When orthorhombic cesium rubidium telluride CsRbTe3 in Cmc2_1, orthorhombic is calculated with PBEsol, the θD from the mean sound velocity is 131.4 K. We ran r²SCAN on monoclinic Sc4SbTeSe2 in P2/m, monoclinic and found that its θD from the mean sound velocity is 336.0 K. We ran MACE-MPA-0 (machine-learned potential) on trigonal hafnium titanium zirconium oxide Hf3TiZr4O4 in P3m1, trigonal and found that its θD from the mean sound velocity is 380.7 K. When monoclinic Si2SO3 in C2, monoclinic is calculated with HSE06, the θD from the mean sound velocity is 479.7 K. When Mn2Hf3S8 in C2/m is calculated with PET-OMat-S (machine-learned potential), the θD from the mean sound velocity is 249.9 K. When Zn5IrPd10 in Immm is calculated with PET-MAD-S 1.6 (machine-learned potential), the θD from the mean sound velocity is 276.8 K. We ran r²SCAN on monoclinic magnesium mercury zinc sulfide MgHgZn2S4 in Cm, monoclinic and found that its θD from the mean sound velocity is 273.5 K. We ran PBEsol on trigonal AgAuPdSn intermetallic in P3m1, trigonal and found that its θD from the mean sound velocity is 160.4 K. We ran PBEsol on PtPd5GeSi2 in Amm2 and found that its θD from the mean sound velocity is 301.0 K. When hexagonal ZrMn6AlIn3Sn2 in P-6m2, hexagonal is calculated with PET-OMat-S (machine-learned potential), the θD from the mean sound velocity is 341.2 K. When rhombohedral barium nickel germanide BaNiGe2 in R-3m, rhombohedral is calculated with PBEsol, the θD from the mean sound velocity is 284.8 K. When monoclinic Sr3Cu4Al2 intermetallic in C2/m, monoclinic is calculated with PBEsol, the θD from the mean sound velocity is 269.9 K.